Calculated properties

compound & space group & case & theory & result \\
\hline
ordered SnSe$_{0.75}$S$_{1.25}$ & Cm & (001) plane strained biaxially by +2.25%, remaining dimensions unchanged & PBE+D3(BJ) & mean nearest-neighbour distance 2.648 Å; shortest Sn–neighbor distance in the first coordination shell 2.618 Å; maximum first-shell bond length around tin 2.733 Å \\
rock salt MgS & - & under uniaxial strain of -1.5% in the [001] direction, other dimensions fixed & PBEsol & mean nearest-neighbour distance 2.550 Å; shortest S–neighbor distance in the first coordination shell 2.550 Å; maximum first-shell bond length around sulfur 2.589 Å \\
In$_{6}$PAs$_{3}$Sb$_{2}$ & P3m1 & (0001) plane strained biaxially by +2.4%, remaining dimensions unchanged & PBE & mean nearest-neighbour distance 2.904 Å \\
Ir$_{2}$PtNiSi$_{4}$ & Pm & (001) plane strained biaxially by -3%, remaining dimensions unchanged & PBEsol & mean nearest-neighbour distance 2.341 Å; shortest Si–neighbor distance in the first coordination shell 2.311 Å; maximum first-shell bond length around silicon 2.675 Å \\
CaCd$_{2}$P$_{2}$ & P$\bar{3}$m1 & (0001) plane strained biaxially by +2%, remaining dimensions unchanged & PBEsol & mean nearest-neighbour distance 2.713 Å; shortest Ca–neighbor distance in the first coordination shell 3.007 Å; maximum first-shell bond length around calcium 3.007 Å \\
Pd$_{2}$InSb & Pmma & (010) plane strained biaxially by +2%, remaining dimensions unchanged & PBE & mean nearest-neighbour distance 2.796 Å; shortest Sb–neighbor distance in the first coordination shell 2.783 Å; maximum first-shell bond length around antimony 2.818 Å \\
ScNbP2Cl2 & Pm & on the lattice of ScNbP2Br2 & PBE+D3(BJ) & mean nearest-neighbour distance 2.472 Å; mean distance d$_{avg}$ of the 3 nearest atoms from the Cl site 2.680 Å \\
NbRuSi & F$\bar{4}$3m & using the VRuSi cell parameters & PBEsol & mean nearest-neighbour distance 2.449 Å; mean distance d$_{avg}$ of the 4 nearest atoms from the Nb site 2.449 Å \\
rutile VO2 & P42/mnm & +2% uniaxial strain along [100], other dimensions held & PBEsol & mean nearest-neighbour distance 1.911 Å; shortest V–neighbor distance in the first coordination shell 1.911 Å; maximum first-shell bond length around vanadium 1.943 Å \\
PbTiO$_{3}$ & P6$_{3}$/mmc & using the BaTiO$_{3}$ cell parameters & PBEsol & mean nearest-neighbour distance 2.082 Å; mean distance d$_{avg}$ of the 12 nearest atoms from the Pb site 2.875 Å \\
CoPdGe & P4/nmm & using the TiPdGe cell parameters & PBEsol & mean nearest-neighbour distance 2.511 Å; mean distance d$_{avg}$ of the 12 nearest atoms from the Co site 2.726 Å \\
Sr$_{3}$O$_{2}$Se & I4/mmm & using the Ba$_{3}$O$_{2}$Se cell parameters & PBEsol & mean nearest-neighbour distance 2.584 Å; average first-shell bond length around the Sr site 2.904 Å \\
Si$_{3}$C & P$\bar{4}$m2 & (001) plane strained biaxially by +3.6%, remaining dimensions unchanged & r2SCAN & mean nearest-neighbour distance 2.116 Å; shortest Si–neighbor distance in the first coordination shell 2.053 Å; maximum first-shell bond length around silicon 2.305 Å \\
Fe2Co3Ag3 & P4mm & on the lattice of Fe2Co3Cu3 & PBEsol & mean nearest-neighbour distance 2.378 Å; mean distance d$_{avg}$ of the 12 nearest atoms from the Ag site 2.570 Å \\
FeSi-type PtGa & - & using the PtAl cell parameters & r2SCAN & mean nearest-neighbour distance 2.585 Å; mean distance d$_{avg}$ of the 7 nearest atoms from the Ga site 2.611 Å \\
Cu$_{2}$AlGaO$_{4}$ & Imm2 & (001) plane strained biaxially by +1%, remaining dimensions unchanged & r2SCAN & mean nearest-neighbour distance 1.898 Å; shortest Cu–neighbor distance in the first coordination shell 1.877 Å; maximum first-shell bond length around copper 1.884 Å \\